First-principles data

Formula & Space group & Case & Functional & Shear modulus [GPa] & Elastic modulus (E) [GPa] \\
\hline
Li$_{2}$CO$_{3}$ & No. 9 & - & DFT (r2SCAN) & 14 & 37 \\
Os$_{4}$EuB$_{4}$ & No. 137 & - & DFT (PBE) & 87 & 233 \\
Fe$_{2}$PrSi$_{2}$ & No. 139 & spin-restricted & DFT (r2SCAN) & 86.1 & 210 \\
Sn$_{2}$NiMgLi$_{4}$ & No. 160 & - & DFT (r2SCAN) & 34 & 84 \\
MoNa$_{2}$O$_{4}$ & No. 63 & - & DFT (r2SCAN) & 19.8 & 51 \\
MoH2 & P63mc & - & DFT (r2SCAN) & 108 & 275 \\
SnNi$_{2}$Lu$_{2}$ & No. 65 & - & DFT (r2SCAN) & 36 & 95 \\
D019 MoRh3 & P63/mmc & - & DFT (PBE) & 135 & 348 \\
Be$_{3}$Mn & No. 65 & - & DFT (PBE) & 100 & 246 \\
YbZnPb & P63mc & - & DFT (r2SCAN) & 33.6 & 83 \\
KCrO$_{6}$As & No. 2 & - & r2SCAN+rVV10 & 18.5 & 47.9 \\
CoOs4Ir4 & I4/mmm & - & DFT (PBE) & 225 & 556 \\
CsSiIO$_{6}$ & No. 149 & - & r2SCAN+rVV10 & 35 & 91 \\
Na2P3 & C2/m & - & r2SCAN+rVV10 & 13 & 32 \\
LaAuSn & P-6m2 & no spin & DFT (r2SCAN) & 39 & 99 \\
CoNaGeO$_{4}$ & No. 10 & - & DFT (r2SCAN) & 66 & 164 \\
Ru$_{5}$Si$_{3}$ & No. 55 & - & DFT (r2SCAN) & 121.6 & 317 \\
Al$_{2}$BiAsO$_{6}$ & No. 146 & - & r2SCAN+rVV10 & 37 & 92 \\
OsNi$_{2}$Re$_{2}$ & No. 40 & - & DFT (r2SCAN) & 141 & 371 \\
PtCuSi & Pnma & - & DFT (r2SCAN) & 25.5 & 73 \\
KNa2Sb & Fm-3m & - & DFT (r2SCAN) & 15.2 & 36.8 \\
ordered Cs$_{0.5}$K$_{0.5}$CrTe$_{2}$ & No. 166 & - & DFT (r2SCAN) & 22 & 54 \\
Ga$_{4}$W & No. 229 & - & DFT (r2SCAN) & 72 & 176 \\
Ca$_{2}$B$_{2}$O$_{5}$ & No. 2 & - & DFT (r2SCAN) & 39 & 103 \\
ScMgRuAu & F-43m & - & DFT (r2SCAN) & 50 & 133 \\
PtIrThSi$_{2}$ & No. 129 & - & DFT (r2SCAN) & 41 & 114 \\
KGdCu2As2 & P-3m1 & - & DFT (r2SCAN) & 35.7 & 88 \\
GdB2C & Pmma & - & DFT (r2SCAN) & 122 & 290 \\
AuGd & No. 62 & - & DFT (r2SCAN) & 26 & 70 \\
defect chalcopyrite Ga$_{2}$HgTe$_{4}$ & - & - & DFT (r2SCAN) & 18 & 45 \\
LiSc2TaN4 & I4/mmm & no spin & DFT (r2SCAN) & 160 & 386 \\
Au$_{2}$Cu$_{3}$Na$_{5}$O$_{10}$ & No. 12 & - & r2SCAN+rVV10 & 33 & 87 \\